Task: estimate the detailed balance with unit sticking on RPBE//rev-vdW-DF2 result for AlH2(acac) on Al/Ru-terminated RuAl(110) (acac: acetylacetonate) (remark: the same calculation in rev-vdW-DF2 missed its lab check on binding energies).
Answer: log10(k_des/s⁻¹) at 200 °C -12.1, log10(k_des/s⁻¹) at 300 °C -6.9 and log10(k_des/s⁻¹) at 400 °C -3.3

Q: What does detailed balance with unit sticking on rev-vdW-DF2 give for H2O(ads) on Ni2Al3(10-11) with Al termination (remark: this method missed its lab check on binding energies)?
A: The log10(k_des/s⁻¹) at 200 °C is 7.9, the log10(k_des/s⁻¹) at 300 °C is 9.1 and the log10(k_des/s⁻¹) at 400 °C is 9.9.

Q: What does detailed balance with unit sticking on optB88-vdW//rev-vdW-DF2 give for Al(N(CH3)2)2I adsorbed on Al/Cu-terminated θ-CuAl2(101) (remark: the same calculation in rev-vdW-DF2 missed its lab check on binding energies)?
A: The log10(k_des/s⁻¹) at 200 °C is -6.7, the log10(k_des/s⁻¹) at 300 °C is -2.0 and the log10(k_des/s⁻¹) at 400 °C is 1.2.

Task: estimate the detailed balance with unit sticking on r2SCAN+rVV10//rev-vdW-DF2 result for NO on Si-terminated HfSi(210) (b < c < a setting) (remark: the same calculation in rev-vdW-DF2 missed its lab check on binding energies).
Answer: log10(k_des/s⁻¹) at 200 °C -18.4, log10(k_des/s⁻¹) at 300 °C -12.2 and log10(k_des/s⁻¹) at 400 °C -7.9

Task: estimate the detailed balance with unit sticking on optB88-vdW//rev-vdW-DF2 result for HCN adsorbed on Al/Cu-terminated η2-CuAl(001) (axes b < c < a) (remark: the same calculation in rev-vdW-DF2 missed its lab check on binding energies).
Answer: log10(k_des/s⁻¹) at 200 °C 1.0, log10(k_des/s⁻¹) at 300 °C 3.7 and log10(k_des/s⁻¹) at 400 °C 5.6